Computed values

r2SCAN run on ScAlCS (No. 186) finished: mass per unit volume = 3.23 g/cm3, energy above the convex hull of competing phases = 117 meV per atom, cohesive energy of the solid = 5.64 eV atom⁻¹
r2SCAN run on Pt₄Si (No. 140) finished: mass per unit volume = 17.61 g/cm3, cohesive energy of the solid = 5.87 eV atom⁻¹, DOS at E_F = 0.493 per eV per atom
LDA run on V7W3Si6 (P-62m) finished: mass per unit volume = 8.69 g/cm3, DOS at E_F = 0.59 per eV per atom
r2SCAN run on LaAlI (No. 166) finished: mass per unit volume = 4.65 g/cm3, energy above the convex hull of competing phases = -28 meV per atom, cohesive energy of the solid = 4.08 eV atom⁻¹, DOS at E_F = 0.39 per eV per atom
r2SCAN run on Tl₂Ca₃O₆ (No. 5) finished: mass per unit volume = 6.32 g/cm3, energy above the convex hull of competing phases = 46 meV per atom, cohesive energy of the solid = 4.58 eV atom⁻¹
r2SCAN run on cesium aluminate (CsAlO₂) (No. 227) finished: mass per unit volume = 4.75 g/cm3, energy above the convex hull of competing phases = -162 meV per atom, cohesive energy of the solid = 5.26 eV atom⁻¹
PBE run on Ba₃Al₅ (No. 194) finished: mass per unit volume = 3.88 g/cm3, energy above the convex hull of competing phases = 5 meV per atom, cohesive energy of the solid = 3.10 eV atom⁻¹, DOS at E_F = 0.49 per eV per atom
r2SCAN run on ThCuP₂ (No. 129) finished: mass per unit volume = 8.06 g/cm3, energy above the convex hull of competing phases = 63 meV per atom, cohesive energy of the solid = 5.14 eV atom⁻¹, DOS at E_F = 0.19 per eV per atom
r2SCAN run on RbPbF3 (R3c) finished: mass per unit volume = 5.66 g/cm3, energy above the convex hull of competing phases = 15 meV per atom, cohesive energy of the solid = 3.93 eV atom⁻¹
r2SCAN+rVV10 run on Li₃AlTe₃ (No. 1) finished: mass per unit volume = 3.90 g/cm3, cohesive energy of the solid = 3.24 eV atom⁻¹
PBE run on Ir₂BeB₂ (No. 139) finished: mass per unit volume = 13.69 g/cm3, energy above the convex hull of competing phases = -121 meV per atom, cohesive energy of the solid = 6.61 eV atom⁻¹, DOS at E_F = 0.16 per eV per atom
r2SCAN run on RaZnOTe (Cmcm) finished: mass per unit volume = 7.25 g/cm3, energy above the convex hull of competing phases = 98 meV per atom, cohesive energy of the solid = 3.74 eV atom⁻¹
r2SCAN run on Ni₃Sb₃Te (No. 156) finished: mass per unit volume = 8.04 g/cm3, energy above the convex hull of competing phases = 29 meV per atom, cohesive energy of the solid = 3.63 eV atom⁻¹, DOS at E_F = 0.40 per eV per atom
r2SCAN+rVV10 run on SrCu2SiSe4 (Ama2) finished: mass per unit volume = 5.07 g/cm3, energy above the convex hull of competing phases = 5 meV per atom, cohesive energy of the solid = 4.11 eV atom⁻¹
vdW-DF-cx run on PbMgGe₂Cl₁₄ (No. 163) finished: mass per unit volume = 2.60 g/cm3
r2SCAN run on VAu₄ (No. 87) finished: mass per unit volume = 16.35 g/cm3, cohesive energy of the solid = 3.76 eV atom⁻¹, DOS at E_F = 0.41 per eV per atom
r2SCAN run on monocalcium aluminate (CaAl₂O₄) (No. 11) finished: mass per unit volume = 3.63 g/cm3, energy above the convex hull of competing phases = -12 meV per atom, cohesive energy of the solid = 6.27 eV atom⁻¹; vs experiment: CaAl2O4 (monoclinic, P21/c): density 2.95 g/cm³
optB86b-vdW run on TaIrTe4 (Pmn21) finished: mass per unit volume = 9.29 g/cm3, DOS at E_F = 0.17 per eV per atom
r2SCAN run on AcAuSb (No. 194) finished: mass per unit volume = 10.30 g/cm3, energy above the convex hull of competing phases = 27 meV per atom, cohesive energy of the solid = 4.25 eV atom⁻¹, DOS at E_F = 0.05 per eV per atom
r2SCAN run on LaTh₃N₅ (No. 156) finished: mass per unit volume = 9.21 g/cm3, energy above the convex hull of competing phases = 31 meV per atom, cohesive energy of the solid = 6.80 eV atom⁻¹
r2SCAN run on BaCu5S4 (Cm) finished: mass per unit volume = 5.39 g/cm3, energy above the convex hull of competing phases = 20 meV per atom, cohesive energy of the solid = 4.01 eV atom⁻¹, DOS at E_F = 0.41 per eV per atom
r2SCAN run on Ba₃AlSnF₅ (No. 186) finished: mass per unit volume = 4.80 g/cm3, energy above the convex hull of competing phases = 55 meV per atom, cohesive energy of the solid = 4.92 eV atom⁻¹
r2SCAN run on Rb2Sn2O3 (Pmma) finished: mass per unit volume = 4.62 g/cm3, energy above the convex hull of competing phases = -58 meV per atom, cohesive energy of the solid = 3.93 eV atom⁻¹
r2SCAN run on Ca2YNbO6 (R3) finished: mass per unit volume = 4.35 g/cm3, energy above the convex hull of competing phases = 20 meV per atom, cohesive energy of the solid = 6.55 eV atom⁻¹